Simulation summary

Formula & Symmetry & Case & Method & Remark & Surface energy per unit area [J m-2] \\
\hline
AuCuSn2 & P312 & (11-20) surface, 3.7 Å film & DFT (r2SCAN) & - & 0.6 \\
Mg₄PdZn(100) surface & C2/m & 20.1 Å thick & DFT-PBE & - & 0.7 \\
ZnO(101̄0) surface & - & 11.2 Å thick & DFT (LDA) & doubtful: it includes the strain energy of another functional's geometry & 1.1 \\
α-quartz BeF₂(0001) surface & P3₁21 & 10.4 Å thick & DFT-PBEsol & - & 0.9 \\
Ni₂GeSi(010) surface & P2₁/m & 6.9 Å thick & DFT-PBE & - & 1.6 \\
InGaAlAs₃(112̄0) surface & P3m1 & 8.2 Å thick & DFT-PBEsol & - & 0.6 \\
Cd₂PI(112̄0) surface & P3m1 & 6.5 Å thick & DFT-PBE & doubtful: it includes the strain energy of another functional's geometry & 0.3 \\
Au₃Bi(001) surface & Pmmn & 12.3 Å thick & PET-MAD-S 1.6 (machine-learned potential) & - & 0.5 \\